At the hybrid DFT (HSE06) level, a pair made of a nitrogen-on-boron antisite defect and a carbon-for-boron substitution in h-BN (at the measured lattice, charge 0, spin 1/2, about C1 symmetry, nucleus: B with 3 N at 1.43 to 1.44 Å, 2.42 Å from the atom with the most spin, the higher in isotropic coupling's size of 2 such) (remark: in a test radical the isotropic part was over 25% off the all-electron value) shows an isotropic ¹¹B hyperfine coupling a of 17.1 MHz and an axial ¹¹B hyperfine coupling b (A∥ = a + 2b) of 2.77 MHz.